Calculated properties

At the r2SCAN+rVV10//rev-vdW-DF2 level, CHCHCH adsorbed on Ni/Si-terminated NiSi(010) (axes b < a < c) (remark: the same calculation in rev-vdW-DF2 missed its lab check) shows a formation energy relative to CH$_{4}$(g) and H$_{2}$(g) of 2.87 eV.

According to B3LYP-D4/C-PCM, the first transition state in the aqueous cleavage of the Ti-N bond of TiF3-NHTi(OH)3 (a cluster model of the oxidised surface of a nitride of Ti) by HO2⁻ (keeping its O-O bond) (3 further explicit waters, etchant at 1 mol/L, a path on which the metal first binds the new group; at this point: Ti-O forms) has a Ti-N bond distance (bond to the leaving group) of 2.112 Å, a magnitude of the imaginary vibrational frequency of 93 cm⁻¹, a r(Ti–O, forming) of 3.083 Å and an angle between the forming bond and the leaving-group bond of 94 °.

According to HSE06, polar orthorhombic (Pca21) HfO$_{2}$ with La on 3.12% of the cation sites and V on 3.12% of the cation sites (stress-free, one quasi-random Hf30LaVO64 cell, single domain, axis 1 the long one and 3 along the polarization as counted from fluorite) (remark: not checked against measurements) has an e33 of -1.61 C/m², an e31 of -2.69 C/m², an e32 of -1.57 C/m², an e15 of -0.62 C/m² and an e24 of 0.50 C/m².

According to harmonic transition-state theory on rev-vdW-DF2, the reaction N2H4* → 2 NH2* on Mo(321) precovered with 12.6 NH per nm² (1.11 nm² cell) (remark: this method missed its lab check on clean surfaces' barriers; the barrier may be too high, as the path starts above the reactants' lowest state) has a log10 k$_{f}$(200 °C) in s⁻¹ of 7.4, a log10 k$_{f}$(300 °C) in s⁻¹ of 8.4, a log10 k$_{f}$(400 °C) in s⁻¹ of 9.0 and a log10(k$_{rev}$/s⁻¹) at 300 °C, per site at unit coverages of -25.6.

According to PBEsol, an isolated C adatom on a 1T-ZrS$_{2}$ monolayer (remark: the same calculation in r2SCAN+rVV10 missed its lab check on barriers; the adatom is metastable, as it's lower once it enters or rearranges the surface; it may sink or react before it hops) has a minimum activation energy for surface diffusion by hopping of 0.713 eV.

According to PBEsol ΔSCF on HSE06 geometries, an Al atom (bonded to 4 N at 1.89 to 1.91 Å; 3.9 Å from the defect's centre; 1.6 Å into the Al0.25Ga0.75N from the interface at the Ga face (0001) of GaN) at interstitial H (charge +1; 0.2 Å into the Al0.25Ga0.75N from the interface at the Ga face (0001) of GaN) in a stack of Al$_{0.25}$Ga$_{0.75}$N/GaN(0001) with the Al$_{0.25}$Ga$_{0.75}$N coherently strained to the substrate (remark: atoms' shifts narrowly missed their lab check; one small model of the interface; the alloy is an ordered stand-in; the frozen core made Al's shifts 12% off in test molecules) has an Al 2p binding energy shift referenced to the average in the interior of defect-free Al$_{0.25}$Ga$_{0.75}$N of 0.30 eV, an Al 2p initial-state shift with respect to the average binding energy in the interior of the Al$_{0.25}$Ga$_{0.75}$N without the defect of 0.30 eV and an Al 2p final-state shift vs. the average peak position in the interior of the pristine Al$_{0.25}$Ga$_{0.75}$N of 0.00 eV.

According to RPBE//rev-vdW-DF2, Si$_{2}$Cl$_{6}$(ads) → SiCl$_{2}$SiCl$_{3}$(ads) + Cl(ads) on TaSi$_{2}$(10$\bar{1}$2) (Si termination, I precoverage 5.2 nm⁻²) (1.53 nm² cell) (remark: the saddle has no imaginary mode on a rigid slab; the reactant is unbound in this method, so this means little) has an energy barrier for the surface reaction from the adsorbed initial state of 2.43 eV.

At the PBEsol on HSE06 geometries level, Pt$_{Al}$ in AlN (charge -1, spin 1, about Cs symmetry, nucleus: N with 4 Al at 1.90 to 1.91 Å, 3.05 Å from the atom with the most spin) (remark: the sign means little, as η is near 1) shows a ¹⁴N nuclear quadrupole coupling constant of -0.14 MHz.

According to HSE06 on r2SCAN geometries, an O atom (bonded to 3 In and 1 Ga; 2.98 Å from the defect) at an O vacancy holding one H (charge -1; as H on metal; the missing O was bonded to 2 In and 2 Ga; nearest metals Ga at 1.8 Å, In at 2.3 Å, In at 2.6 Å, Ga at 3.4 Å and Ga at 3.5 Å) in non-crystalline In-Ga oxide of metal composition In:Ga = 3:1 (remark: such values missed their lab check; a learned potential made the glass; the structure isn't a minimum in HSE06; it may ionize in a larger cell; metals trap two of the electrons, and in HSE06 such forms are almost never as stable as charge +1; includes a lasting rearrangement of the glass) has a ¹⁷O QCC (C_Q) of -3.34 MHz.

According to r2SCAN+rVV10//rev-vdW-DF2, the splitting of surface-bound MoO$_{2}$Br$_{2}$ into adsorbed MoOBr$_{2}$ and one oxygen adatom on the silicon-terminated (112) face of tetragonal MoSi$_{2}$ precovered with 19.4 molybdenum atoms per square nanometer (1.24 nm² cell) (remark: the same calculation in rev-vdW-DF2 missed its lab check on clean surfaces' barriers; the barrier may be far too high, as the path may not begin at the reactant's lowest pose; the clean surface's value is doubtful) has a ΔE$_{TS}$ relative to the clean surface (gas-phase reference for both) of -3.85 eV.

At the HSE06 on r2SCAN geometries level, an O atom (bonded to 3 Ga; 2.49 Å from the defect) at an O vacancy with one H 2.3 Å away (charge -1; as H on metal; the missing O was bonded to 3 Ga; the metals nearest to the vacant site are Ga at 1.0 Å, Ga at 1.7 Å, Ga at 3.0 Å, Ga at 3.5 Å and Ga at 3.6 Å) in amorphous Ga2O3 (remark: such values missed their lab check; a learned potential made the glass; metals trap two of the electrons; includes a lasting rearrangement of the glass) shows a ¹⁷O QCC (C_Q) of 6.42 MHz.

According to r2SCAN+rVV10, a polar orthorhombic Hf$_{0.5}$Zr$_{0.5}$O$_{2}$(001) thin film (space group Pca2_1) with silicon-terminated CoSi$_{2}$(001) top and bottom electrodes shorted together (8 cation planes thick, ordered alloy, fluorite-type CoSi2 strained to fit the film, abrupt single-domain model, polarization counted from cubic fluorite, with 1/2 O removed for each outermost cation at its top interface, polarized away from the top interface, planes counted from the interface that the polarization points away from) (remark: not checked against measurements; the electrode is strained by up to 5.1%) has a DOS at the Fermi level in cation layer 7 of 0.0048 per eV per cation and a DOS at the Fermi level in cation layer 8 of 0.14 per eV per cation.